Calculated properties

| compound | symmetry | system | functional | remark | result |
|---|---|---|---|---|---|
| Co(CH3CH(CH3)NCHCNCH(CH3)CH3)(iPr-dad) adsorbed on Si-terminated CoSi2(111) | - | iPr-dad: 1,4-diisopropyl-1,4-diazabutadiene | r2SCAN+rVV10//rev-vdW-DF2 | the same calculation in rev-vdW-DF2 missed its lab check; close to its periodic image, so may depend on the cell's size | formation energy taking Co(s), CH4(g), NH3(g) and H2(g) as the reference states 14.12 eV |
| ZrSiO4 | I41/amd | vacancy of Si, charge -4, atom: Si with 4 O at 1.62 to 1.63 Å, 3.6 Å from the defect | PBEsol ΔSCF on r2SCAN geometries | such values missed their lab check; the frozen core may make Si's shifts 10 to 20% too large | Si 2p core-level shift relative to the perfect crystal -0.96 eV |
| interstitial H in amorphous In-Zn oxide (In:Zn = 1:2) | - | mean over sites | HSE06 | a learned potential made the glass; not checked against measurements; some of its traps are shallow in r2SCAN, and may ionise in a larger cell | relative energy of OH beside two trapped electrons with respect to the hydride (q = -1) -0.27 eV |
| aqueous half-reaction [Cr(OH)(H2O)5]²⁺ + e⁻ ⇌ [Cr(OH)(H2O)4]⁺ + H2O | - | - | ωB97M-V/C-PCM//B3LYP-D4 with no outer waters and a literature proton hydration energy | the same calculation in ωB97M-V/SMD missed its lab check | standard redox potential (vs. SHE) 0.14 V |
| SiO2 on the (001) surface of Si0.75Ge0.25 constrained in plane to the silicon lattice | - | Si atom (bonded to 4 O at 1.53 to 1.69 Å; 1.5 Å from the defect's centre; 4.0 Å into the amorphous SiO2 from the interface) at an O dangling bond (backed by one Si) (charge -1; 5.5 Å into the amorphous SiO2 from the interface) in a stack | r2SCAN ΔSCF on HSE06 geometries | atoms' shifts narrowly missed their lab check; one small model of the interface; the alloy is an ordered stand-in; the frozen core made Si's shifts 12% too large in test molecules; includes this model's interface dipole | Si 2p core-level shift relative to the mean binding energy inside defect-free Si0.75Ge0.25 1.17 eV |
| Ru | P63/mmc | open step along [1-100] on the (0001) surface, unreconstructed, one layer high, from the vicinal (11-28) surface with terraces 5.4 Å wide, mean of two alternating steps | LDA on rescaled PBEsol geometries | such dipoles came out smaller than the few measured ones | step-induced dipole moment μ per edge repeat (μ > 0 lowers the work function) 0.381 D |
| surface-bound HF on silicon-terminated C54-TiSi2(111) | - | - | rev-vdW-DF2 | - | ZPE change on adsorption 0.03 eV; adsorbate net charge from Bader charge analysis -0.09 e; ΔΦ_ads at an area of 1.36 nm² per adsorbate 0.35 eV; highest adsorbate normal-mode frequency (harmonic approximation) 3567 cm-1 |
| reaction MoO2F2(g) + CH3OH(g) → Mo(s) + CO2(g) + H2O(g) + 2 HF(g) | - | - | ωB97M(2) with measured sublimation enthalpies | the same calculation in ωB97M-V missed its lab check | ΔH_r at 298 K 0.22 eV |